- a-Al<sub>2</sub>O<sub>3</sub> with F coverage of 7.2 nm⁻², surface Al atom (bonded to 5 O, and to F of the adsorbate; 5.5 Å below the adsorbate-free surface's top heavy atom) beside reacted HF (split into F (on Al) and H (on O)), coverage 0.90 × 10¹⁴ cm⁻²: HSE06 ΔSCF on r2SCAN+rVV10 geometries (remark: its lab check passed, but had no case like this; one small patch, and a learned potential made the glass; the surface is metastable, as it has a lower form; other products may be lower) Al 2p3/2 BE shift from the substrate signal -0.01 eV
- the reaction CH2N* → HCN* + H* on Si-terminated tetragonal MoSi2(112): harmonic transition-state theory on optB88-vdW//rev-vdW-DF2 (remark: the same calculation in rev-vdW-DF2 missed its lab check on barriers; the barrier may be too low, as DFT didn't follow the whole path) log10(k<sub>1</sub>/s⁻¹), forward step, T = 200 °C 0.8, log10(k<sub>1</sub>/s⁻¹), forward step, T = 300 °C 3.0, log10(k<sub>1</sub>/s⁻¹), forward step, T = 400 °C 4.5
- H<sub>2</sub> adsorbed on fluorinated bixbyite In<sub>2</sub>O<sub>3</sub>(111) with 10.1 F per nm², undissociated, 0.56 molecules/nm²: RPBE-D3//r2SCAN+rVV10 (remark: not checked against measurements; one of several forms of this termination) adsorbate binding energy E<sub>b</sub> (more negative = stronger binding) -0.08 eV
- 5-layer stack of BN in Ab Ca Ac Cb Bc stacking, anion positions in capital letters, lowest atomic plane first: HSE06-D3(BJ) on r2SCAN+rVV10 geometries (remark: not checked against measurements) ΔV (top vacuum − bottom vacuum) 4.6 mV, 2D polarization P<sub>z</sub> (+z upward, normal to the layers) 0.041 pC/m
- InGaZnO<sub>4</sub> (amorphous, low density, 4.75 g/cm³), H atom (neighbours In at 1.86 Å (which has 4 O), Zn at 1.87 Å (3 O), In at 2.27 Å (6 O); nearest O at 2.41 and 2.47 Å) at interstitial H (charge -1; as H on metal; nearest metals In at 1.9 Å, Zn at 1.9 Å, In at 2.3 Å, Ga at 3.1 Å and In at 3.3 Å): LAK on r2SCAN geometries (remark: such values missed their lab check, which had only other elements; a learned potential made the glass; usually not the lowest form at this charge; includes a lasting rearrangement of the glass) C_Q (e²qQ/h) of ²H 0.034 MHz, quadrupolar asymmetry parameter η<sub>Q</sub> 0.68
- reaction TaH3(Cp)* → TaH3* + (Cp)* on N-terminated ε-TaN(10-11): optB88-vdW//rev-vdW-DF2 (remark: this method puts whole depositions too far uphill) reaction energy E<sub>rxn</sub>, non-interacting separate adsorbates 0.84 eV
- a-In–Ga–Zn–O with cation ratio In:Ga:Zn = 4:1:1, O atom (bonded to 4 In at 2.09 to 2.26 Å), defect-free, melt-quenched sample 3: HSE06 on r2SCAN geometries (remark: such values missed their lab check; a learned potential made the glass) ¹⁷O quadrupole coupling constant (C_Q) 2.39 MHz
- hydroxylated wurtzite ZnO(0001), with 5.6 bridging OH per nm², after adsorbing 7.4 HF per nm², 1.08 nm² cell: r2SCAN+rVV10 (remark: a rebuilt layer, which a real surface needn't reach; from a provisional projection; the polar slab has an unscreened field) initial mean ICOHP of intact O–Zn backbonds, surface O later bonded to 1 added H -1.50 eV, mean ICOHP per intact O–Zn back bond in the modified surface, surface O carrying 1 added H -1.39 eV
- vacant O site near the boundary between non-crystalline Al<sub>2</sub>O<sub>3</sub> and non-crystalline SiO<sub>2</sub>, layer: amorphous Al<sub>2</sub>O<sub>3</sub>, distance from interface 2: 4.1 Å, bonded atoms: 3 Al: HISS (remark: one site in one model; includes a wider rearrangement of the stack; the carrier is trapped on other atoms nearby; not converged with the cell's size; an unsure charge correction; a lower structure may be missing; the same calculation in HSE06 missed its lab check) spacing of the (q/q−1) and (q+1/q) charge transition levels, U_eff = ε(q/q−1) − ε(q+1/q), at q = +1 -0.77 eV
- H-terminated Si(111) with one H per top-layer Si atom, etch step (*Si)3SiH + H2O(g) + H2O(g) → (*Si)2SiH(OH) + *SiH + H2O(g) (H2O breaking the Si-Si back bond, with a second H2O as the proton's relay), 1.15 nm² surface cell: ωB97M-V//r2SCAN+rVV10 with a CCSD(T) cluster correction (remark: r2SCAN+rVV10 missed its lab check on barriers) E(TS) − E(adsorbed state) 2.67 eV, E<sub>TS</sub> − E<sub>separated</sub> reactants 2.22 eV, transition-state energy relative to the adsorbed products 2.39 eV
- bare (0001) face of ruthenium, reaction RuO4 → RuO3* + O* at a full inhibitor layer of 3-hexyne (bound by hexyne → C6H9* + ½ H2; 3.2 per nm²), less one molecule per cell,, 1.57 nm² periodic slab, gas held at 10 Pa: transition-state theory on rev-vdW-DF2//r2SCAN+rVV10 (remark: not checked against measurements; from a constrained structure, not a true saddle; other bonds change too; with estimated vibrations) log₁₀ of the net reaction rate per surface site (s⁻¹) at 150 °C, side reactions ignored 4.3, log₁₀ of the net reaction rate per surface site (s⁻¹) at 250 °C, side reactions ignored 4.3, log₁₀ of the net reaction rate per surface site (s⁻¹) at 350 °C, side reactions ignored 4.2
- amorphous SiO2 with 4.1 OH per nm², reaction O-H* + HfCp2Me2 → O-Hf(C5H5)2Me* + CH4 (HfCp2Me2 = bis(cyclopentadienyl)dimethylhafnium) at a full inhibitor layer of butylphosphonic acid (bound by BuPO3H2 + OH* → PC4H10O3* + H2O; 3.4 per nm²), 1.45 nm² cell, gas at 10 Pa: transition-state theory on ωB97M-V//r2SCAN+rVV10 (remark: not checked against measurements; from a constrained structure, not a true saddle; one patch of a glass that a learned potential made; the final products' energy is unknown; the slab has a lower form; with estimated vibrations) log₁₀ of the net reaction rate per surface site (s⁻¹) at 150 °C, side reactions ignored -30.3, log₁₀ of the net reaction rate per surface site (s⁻¹) at 250 °C, side reactions ignored -24.9, log₁₀ of the net reaction rate per surface site (s⁻¹) at 350 °C, side reactions ignored -21.1
- unpassivated, adsorbate-free Si(001) surface, 2×1, reaction C (second layer) + Si (top layer) → C (top layer) + Si (second layer) (direct exchange between the top two layers; the two bonded atoms swap places directly, with no adatom or vacancy to help), 2.36 nm² surface cell: transition-state theory on HSE06-D3(BJ)//r2SCAN+rVV10 (remark: not checked against measurements; a bare dimer is flat rather than buckled in some state; a structure isn't fully relaxed; its electronic state is in doubt) lg(k/s⁻¹), intermediate → TS, at 400 °C -0.9, lg(k/s⁻¹), intermediate → TS, at 600 °C 2.4, lg(k/s⁻¹), intermediate → TS, at 800 °C 4.4, lg(k/s⁻¹), intermediate → TS, at 1000 °C 5.8
- Ge-doped t-ZrO<sub>2</sub> (P42/nmc, 6.25% Ge on cation sites), in-plane lattice fixed to the polar phase's (111) plane at +3% biaxial strain, most stable orientation of this phase, one Zr<sub>30</sub>Ge<sub>2</sub>O<sub>64</sub> special quasirandom structure: LDA (remark: the same calculation in r2SCAN+rVV10 missed its lab check; the tetragonal cell is distorted, and is tetragonal only on average) relative phase energy with the monoclinic film taken as zero -4.3 meV per formula unit
- SiGe (F-43m) with 6.25% of the Ge atoms replaced by Pb (1.5×10²¹ cm⁻³), non-SOC calculation, ordered alloy host at its undoped r2SCAN lattice constants, periodic neutral impurity array: HSE06 on r2SCAN geometries (remark: not checked against measurements) rms electron–defect scattering matrix element of the dopant multiplied by supercell volume Ω, for q = 1.13 Å⁻¹ at 0.07 eV from the conduction band edge 51 eV Å³
- O vacancy near the interface of amorphous HfO<sub>2</sub> on one-layer WS<sub>2</sub>, layer: amorphous HfO<sub>2</sub>, distance from interface 1: 4.2 Å, bonded atoms: 3 Hf: TASK (remark: one site in one model; a lower structure may be missing; the same calculation in HSE06 missed its lab check) spacing of the (q/q−1) and (q+1/q) charge transition levels, U_eff = ε(q/q−1) − ε(q+1/q), at q = +1 0.06 eV
- aqueous conversion of [Hf(CO3)(OH)2(H2O)3] (pentagonal bipyramidal, singlet, ligand bound by 2 O) to [Hf(CO3)(OH)2(H2O)2] (trigonal prismatic, singlet, ligand bound by 2 O), balanced by liquid water; ligand, in any protonation state: carbonate: ωB97M-V/SMD//B3LYP-D4 with no outer waters (remark: not checked against measurements) ΔG° at 25 °C 12.6 kJ mol⁻¹
- monoclinic O<sub>2</sub>Zr (space group No. 14), silicon-for-zirconium substitution complexed with the hydrogen interstitial, charge +1, C1 symmetry, local vibrational mode: the 3rd highest of 6, mainly a stretch of O-Si: RPBE at r2SCAN's lattice (remark: its lab check passed, but had no case like this) harmonic vibrational frequency 916 1/cm
- dissociative electron ionisation of an isolated AlCl(OH)<sub>2</sub> molecule into AlCl(OH)⁺, neutral OH and 2 outgoing electrons: CCSD(T)//ωB97X-D3(BJ) (remark: not checked against measurements) thermochemical threshold E<sub>th</sub>(0 K) 13.07 eV
- gas-phase DEA reaction SO<sub>2</sub>H<sub>2</sub> + e⁻ → S(O)H<sub>2</sub> + O⁻: PBE0-D3(BJ)//ωB97X-D3(BJ) (remark: not checked against measurements) thermochemical threshold E<sub>th</sub>(0 K) 2.98 eV
- CaF2 (space group Fm-3m), Na on Ca's site: DD-RSH-CAM (remark: a lower state may be missing; the host's gap may be too wide; this method missed its lab check) transition level ε(+1/0) measured from the VBM 3.28 eV, transition level ε(+1/0) measured down from the CBM 10.06 eV, transition level ε(0/-1) measured from the VBM 3.87 eV, transition level ε(0/-1) measured down from the CBM 9.47 eV
- reaction TiCpCl3* + SiI3* → TiCpCl2* + SiClI3* on Si-terminated C54-TiSi2(111): rev-vdW-DF2 (remark: this method missed its lab check; DFT didn't follow the whole path; further bonds break past the saddle) activation barrier from reactants adsorbed at infinite separation 0.79 eV
- gas-phase reaction SiMe3(tBu) → SiMe3 + tBu: a collision-limit estimate on ωB97M(2)//PBE0-D3(BJ) (remark: not checked against measurements) log10 of an upper bound on the high-pressure rate constant in s⁻¹ at 200 °C -18.4, log10 of an upper bound on the high-pressure rate constant in s⁻¹ at 300 °C -11.6, log10 of an upper bound on the high-pressure rate constant in s⁻¹ at 400 °C -6.9
- InCl<sub>3</sub>(ads) on a-HfO<sub>2</sub>, OH site density 6.7 /nm², undissociated, 0.84 molecules/nm²: r2SCAN+rVV10 (remark: not checked against measurements; one small patch, and a learned potential made the glass; counts from the monomer, though the vapour can be largely dimers) adsorbate binding energy E<sub>b</sub> (more negative = stronger binding) -2.44 eV